{"formula": "F-terminated Si(111) with one F per top-layer Si atom", "case": "etch step (*Si)SiF3 + Cl(g) → *Si• + SiClF3(g) (Cl• breaking the last Si-Si back bond; once the site has reacted with 2 F2), periodic surface cell, 1.15 nm² in area", "xc": "RPBE//r²SCAN+rVV10", "remark": "not checked against measurements; an adsorbed atom starts beneath the surface; without the halogen atom's spin-orbit coupling", "E_ads before reaction (negative = bound) [eV]": -0.02, "reaction energy from the separated reactants to the separated products [eV]": -3.52}
{"formula": "a-SiO2 with 1.4 free OH/nm²", "case": "ligand transfer O* + POCl3 → O-POCl2* + Cl*, which hands Cl to a top Si atom (originally bonded to 4 O), periodic surface cell, 1.45 nm² in area", "xc": "r²SCAN+rVV10", "remark": "not checked against measurements; one patch of a glass that a learned potential made; the site is in a strained three-membered ring; the surface is metastable, as it has a lower form", "E_ads before reaction (negative = bound) [eV]": -0.83, "energy of reaction, separated reactants to product [eV]": -2.06}
{"formula": "(100) germanium with a 2×1 dimer reconstruction and every dimer atom singly I-terminated", "case": "etch step (*Ge)2(*GeI)GeI + I2(g) → (*Ge)(*GeI)GeI2 + *GeI (I2 breaking the Ge-Ge back bond), simulation box with 1.28 nm² in-plane area", "xc": "r²SCAN+rVV10", "remark": "not checked against measurements", "adsorption energy E_ads before reaction (negative = exothermic) [eV]": -0.34, "relative energy of the product (separated reactants = 0) [eV]": 1.47}